Compound & Symmetry & System & Theory & Remark & Result \\
\hline
Nb2Co2GaSb & I-42d & holes & HSE06+SOC & - & Seebeck coefficient at 300 K (doping 1e+18 per cm³) 496 μV/K; Seebeck coefficient at 300 K (doping 1e+19 per cm³) 303 μV/K; Seebeck coefficient at 300 K (doping 1e+20 per cm³) 136 μV/K; Seebeck coefficient at 300 K (doping 1e+21 per cm³) 63 μV/K \\
Ca4MgF10 & I4/m & holes & HSE06+SOC & - & Seebeck coefficient at 300 K (doping 1e+18 per cm³) 741 μV/K; Seebeck coefficient at 300 K (doping 1e+19 per cm³) 543 μV/K; Seebeck coefficient at 300 K (doping 1e+20 per cm³) 346 μV/K; Seebeck coefficient at 300 K (doping 1e+21 per cm³) 161 μV/K \\
KPrS2 & R-3m & holes & r2SCAN+SOC & - & Seebeck coefficient at 300 K (doping 1e+18 per cm³) 513 μV/K; Seebeck coefficient at 300 K (doping 1e+19 per cm³) 320 μV/K; Seebeck coefficient at 300 K (doping 1e+20 per cm³) 160 μV/K; Seebeck coefficient at 300 K (doping 1e+21 per cm³) 72 μV/K \\
Ag2CdZn3Ga2S8 & P1 & holes & r2SCAN+SOC & - & Seebeck coefficient at 300 K (doping 1e+18 per cm³) 566 μV/K; Seebeck coefficient at 300 K (doping 1e+19 per cm³) 371 μV/K; Seebeck coefficient at 300 K (doping 1e+20 per cm³) 197 μV/K; Seebeck coefficient at 300 K (doping 1e+21 per cm³) 80 μV/K \\
Ge3As2P & C2/m & n-type carriers & HSE06+SOC & - & Seebeck coefficient at 300 K (doping 1e+18 per cm³) -484 μV/K; Seebeck coefficient at 300 K (doping 1e+19 per cm³) -293 μV/K; Seebeck coefficient at 300 K (doping 1e+20 per cm³) -146 μV/K; Seebeck coefficient at 300 K (doping 1e+21 per cm³) -51 μV/K \\
InGaO2 & R-3m & n-type carriers & r2SCAN+SOC & The undoped crystal's own electrons and holes change the coefficient by 10 μV/K or more up to 10²⁰ per cm³ at 300 K, up to 10²⁰ at 600 K and up to 10²⁰ at 900 K, and the second set's often at heavier doping and lower temperature too. Those values, of which some even have their sign reversed, hang on the overlap, and on giving electrons and holes the same relaxation time. r2SCAN can close a real gap. HSE06 gives these bands a gap of 0.05 eV & Seebeck coefficient at 300 K (doping 1e+18 per cm³) 42 μV/K; Seebeck coefficient at 300 K (doping 1e+19 per cm³) 39 μV/K; Seebeck coefficient at 300 K (doping 1e+20 per cm³) -31 μV/K; Seebeck coefficient at 300 K (doping 1e+21 per cm³) -40 μV/K \\
ZnGaAlTeSe3 & P1 & holes & HSE06+SOC & - & Seebeck coefficient at 300 K (doping 1e+18 per cm³) 446 μV/K; Seebeck coefficient at 300 K (doping 1e+19 per cm³) 257 μV/K; Seebeck coefficient at 300 K (doping 1e+20 per cm³) 118 μV/K; Seebeck coefficient at 300 K (doping 1e+21 per cm³) 57 μV/K \\
Ag2BeGeS4 & I-4 & holes & HSE06+SOC & - & Seebeck coefficient at 300 K (doping 1e+18 per cm³) 679 μV/K; Seebeck coefficient at 300 K (doping 1e+19 per cm³) 483 μV/K; Seebeck coefficient at 300 K (doping 1e+20 per cm³) 303 μV/K; Seebeck coefficient at 300 K (doping 1e+21 per cm³) 145 μV/K \\
CaAl2Si2 & P-3m1 & electrons & r2SCAN+SOC & The undoped crystal's own electrons and holes change the coefficient by 10 μV/K or more up to 10²⁰ per cm³ at 300 K, up to 10²⁰ at 600 K and up to 10²¹ at 900 K, and the second set's often at heavier doping and lower temperature too. Those values hang on the overlap, and on giving electrons and holes the same relaxation time. r2SCAN can close a real gap. HSE06 gives these bands no gap & Seebeck coefficient at 300 K (doping 1e+18 per cm³) -25 μV/K; Seebeck coefficient at 300 K (doping 1e+19 per cm³) -26 μV/K; Seebeck coefficient at 300 K (doping 1e+20 per cm³) -30 μV/K; Seebeck coefficient at 300 K (doping 1e+21 per cm³) -28 μV/K \\
silver indium disulfide & Pna21 & holes & HSE06+SOC & - & Seebeck coefficient at 300 K (doping 1e+18 per cm³) 531 μV/K; Seebeck coefficient at 300 K (doping 1e+19 per cm³) 338 μV/K; Seebeck coefficient at 300 K (doping 1e+20 per cm³) 179 μV/K; Seebeck coefficient at 300 K (doping 1e+21 per cm³) 71 μV/K \\
strontium nitride chloride & R-3m & holes & HSE06+SOC & The holes are so heavy that they may hop rather than move in bands, which the calculation assumes & Seebeck coefficient at 300 K (doping 1e+18 per cm³) 856 μV/K; Seebeck coefficient at 300 K (doping 1e+19 per cm³) 658 μV/K; Seebeck coefficient at 300 K (doping 1e+20 per cm³) 460 μV/K; Seebeck coefficient at 300 K (doping 1e+21 per cm³) 270 μV/K \\
SrIn & Fdd2 & n-type carriers & HSE06+SOC & - & Seebeck coefficient at 300 K (doping 1e+18 per cm³) -41 μV/K; Seebeck coefficient at 300 K (doping 1e+19 per cm³) -42 μV/K; Seebeck coefficient at 300 K (doping 1e+20 per cm³) -51 μV/K; Seebeck coefficient at 300 K (doping 1e+21 per cm³) -41 μV/K \\
hR6-calcium disilicide & - & n-type carriers & r2SCAN+SOC & The undoped crystal's own electrons and holes change the coefficient by 10 μV/K or more up to 10²¹ per cm³ at 300 K, up to 10²¹ at 600 K and up to 10²¹ at 900 K, and the second set's often at heavier doping and lower temperature too. Those values hang on the overlap, and on giving electrons and holes the same relaxation time. r2SCAN can close a real gap. HSE06 gives these bands no gap & Seebeck coefficient at 300 K (doping 1e+18 per cm³) -11 μV/K; Seebeck coefficient at 300 K (doping 1e+19 per cm³) -11 μV/K; Seebeck coefficient at 300 K (doping 1e+20 per cm³) -10 μV/K; Seebeck coefficient at 300 K (doping 1e+21 per cm³) -7 μV/K \\
CaMgGe2O6 & C2/c & n-type carriers & HSE06+SOC & - & Seebeck coefficient at 300 K (doping 1e+18 per cm³) -378 μV/K; Seebeck coefficient at 300 K (doping 1e+19 per cm³) -189 μV/K; Seebeck coefficient at 300 K (doping 1e+20 per cm³) -57 μV/K \\
C4H18Cl6Hg3N2O2S2 & P-1 & n-type carriers & HSE06+SOC & - & Seebeck coefficient at 300 K (doping 1e+18 per cm³) -525 μV/K; Seebeck coefficient at 300 K (doping 1e+19 per cm³) -329 μV/K; Seebeck coefficient at 300 K (doping 1e+20 per cm³) -148 μV/K; Seebeck coefficient at 300 K (doping 1e+21 per cm³) -31 μV/K \\
NH4CsF2 & Pnma & n-type carriers & r2SCAN+SOC & - & Seebeck coefficient at 300 K (doping 1e+18 per cm³) -408 μV/K; Seebeck coefficient at 300 K (doping 1e+19 per cm³) -217 μV/K; Seebeck coefficient at 300 K (doping 1e+20 per cm³) -72 μV/K \\